Within PBE, a two-dimensional structure of trigonal PtAsBr (No. 156) (1L nanosheet) (remark: doubtful) is found to have an ionization potential (IP) of 5.9 eV.

Within LDA, a two-dimensional structure of rhombohedral Sb2SeTe2 (No. 160) (thickness of 2 layers) (remark: doubtful) is found to have an ionization potential (IP) of 5.5 eV.

Within HSE06, a sheet of ZrSnS2Se2 (Pm) (3 layers) (remark: doubtful) is found to have an ionization potential (IP) of 6.5 eV.

Within HSE06@PBE, the (010) surface of YTlBr4 (Cmmm) (5.2 Å film) is found to have an ionization potential (IP) of 7.1 eV.

Within r²SCAN, orthorhombic InScYN3 (010) (No. 44) (7.1 Å thin film) is found to have an ionization potential (IP) of 3.9 eV.

Within HSE06@PBE, orthorhombic MgGeN2 (100) (No. 33) (5.6 Å thin film) is found to have an ionization potential (IP) of 5.8 eV.

Within r²SCAN+D3(BJ), a sheet of HfTiSe4 (C2/m) (3 layers) is found to have an ionization potential (IP) of 5.6 eV.

Within r²SCAN+rVV10, the (11-20) surface of 2H-CuInO2 (P63/mmc) (6.7 Å film) is found to have an ionization potential (IP) of 4.7 eV.

Within r²SCAN, trigonal InLiTe2 (11-20) (No. 156) (11.3 Å thin film) is found to have an ionization potential (IP) of 5.6 eV.

A two-dimensional structure of monoclinic PbGeS3 (No. 14) (thickness of 2 layers) was studied in rev-vdW-DF2, where its ionization potential (IP) equals 6.1 eV.

Within r²SCAN+D3(BJ), a two-dimensional structure of 2H-PbI2 (No. 164) (thickness of 3 layers) is found to have an ionization potential (IP) of 6.5 eV.

B4 MgSe (11-20) (8.4 Å thin film) was studied in PBEsol, where its ionization potential (IP) equals 6.4 eV.

Within HSE06, zinc-blende BP (110) (No. 216) (6.4 Å thin film) is found to have an ionization potential (IP) of 6.3 eV.

Within HSE06@PBE, tetragonal Zn2CdS2Se (100) (No. 119) (7.9 Å thin film) is found to have an ionization potential (IP) of 6.5 eV.

Within PBEsol+D3(BJ), a two-dimensional structure of In3Se2S (remark: doubtful) is found to have an ionization potential (IP) of 6.0 eV.

CuPt-ordered Ga0.5Al0.5As (11-20) (No. 160) (8.1 Å thin film) was studied in PBE, where its ionization potential (IP) equals 5.2 eV.

Within HSE06@PBE, a two-dimensional structure of monoclinic HgCd3Cl5Br3 (No. 8) (thickness of 2 layers) (remark: doubtful) is found to have an ionization potential (IP) of 8.2 eV.

A sheet of Al2Cl5F was studied in HSE06@PBE (remark: doubtful), where its ionization potential (IP) equals 8.7 eV.

A two-dimensional structure of rhombohedral GeBi2Te4 (No. 160) (1L nanosheet) was studied in r²SCAN (remark: doubtful), where its ionization potential (IP) equals 4.8 eV.

orthorhombic Ge3Si2C (100) (No. 44) (3.6 Å thin film) was studied in r²SCAN, where its ionization potential (IP) equals 5.2 eV.

Within PBE, rhombohedral Al4GaPSb4 (11-20) (No. 160) (4.3 Å thin film) is found to have an ionization potential (IP) of 5.0 eV.

In the lab, CdTe (F-43m) shows an ionisation energy of 5.8 eV. wurtzite CdTe (10-10) (4.0 Å thin film) was studied in PBE0@PBE, where its ionization potential (IP) equals 6.2 eV.

Within rev-vdW-DF2, a two-dimensional structure of rhombohedral BiSnSbTe4 (No. 160) (thickness of 2 layers) (remark: doubtful) is found to have an ionization potential (IP) of 5.0 eV.

cotunnite-type CaH2 (010) (No. 62) (7.1 Å thin film) was studied in PBEsol, where its ionization potential (IP) equals 4.4 eV.